Compound  Symmetry  Method  Result
CrNi₆Rh  P6̄m2  DFT-r2SCAN  free-carrier plasma energy without interband screening 3.67 eV; smallest eigenvalue of the unscreened plasma frequency tensor 2.97 eV; negative of the ratio of the real to the imaginary part of the permittivity at 633 nm 0.45; percentage of solar radiation absorbed by an opaque slab 31 %; visible light transmittance of a 10 nm film 19 %; energy width ΔE of the hyperbolic window 0.00 eV
C₁₄H₁₀F₆N₆  C2/c  DFT-HSE06  calculated band gap 4.2 eV
ZrTi2NiPd3As4  Pm  DFT-r2SCAN  elastic constant C46 0.5 GPa
LaBiO₃  P2₁/m  DFT-HSE06  calculated direct band gap 4.21 eV; calculated E_g^SOC 3.80 eV; calculated direct band gap with SOC 3.99 eV
SrCuAs2O7  P21/c  DFT-r2SCAN  bulk/shear modulus ratio 1.93; longitudinal sound velocity 4.84 km s⁻¹; transverse wave speed c_T 2.68 km s⁻¹; Debye sound velocity v_D 2.99 km s⁻¹; Debye temperature T_D 373 K; minimum lattice thermal conductivity κ_min 1.0 W m⁻¹ K⁻¹
Rb2PaSi3O9  P63/m  DFT-r2SCAN  closest Si–O contact distance 1.61 Å; closest Pa–O contact distance 2.27 Å; closest Rb–O contact distance 2.97 Å
AcSI  R3̄m  r2SCAN+rVV10 shifted to the HSE06 gap  ordinary refractive index at 589 nm 2.20; refractive index along the c axis at 589 nm 2.15
Ra2YO3Cl  P4/nmm  DFT-r2SCAN  closest Y–O contact distance 2.14 Å; closest Ra–O contact distance 2.64 Å; closest Y–Cl contact distance 3.13 Å